Formula	Symmetry	Method	Shear modulus [GPa]	Young's modulus [GPa]	Poisson ratio	Density [g/cm³]	Hydrostatic bulk modulus [GPa]	Universal anisotropy index
PdTi6S12	C2/m, no. 12	r²SCAN	31.0	77.8	0.25	3.59	47.0	2.6
Sc2IrCuAl4	Amm2, no. 38	r²SCAN	69.0	173	0.25	5.64	116	0.51
SrBi3CuS6	Pmc21, no. 26	r²SCAN	21.9	55.8	0.27	6.11	39.0	0.70
Zr6Al2P	P-62m, no. 189	r²SCAN	59.9	154	0.29	5.70	119	0.77
MgMnGaO4	P4122, no. 91	r2SCAN+U	88.1	227	0.29	4.88	177	0.44
ScHCl	R-3m, no. 166	r2SCAN+rVV10	22.8	57.6	0.26	2.95	34.9	2.9
Zr5CoPb3	P63/mcm, no. 193	r²SCAN	57.7	146	0.27	9.59	106	0.06
CoInF5	C2/c	r2SCAN+U	35.7	95.7	0.34	4.68	98.0	3.4
C6H10N2S2	C2/c, no. 15	r2SCAN+rVV10	7.1	18.3	0.28	1.50	13.4	0.50
Sc6Al2N	Fm-3m, no. 225	r²SCAN	54.4	134	0.23	3.22	82.9	0.60
Ta2NbO7F	Cmmm, no. 65	r²SCAN	124	320	0.29	7.33	248	1.7
LaVON	P4/nmm, no. 129	r²SCAN	41.4	112	0.36	5.52	129	3.3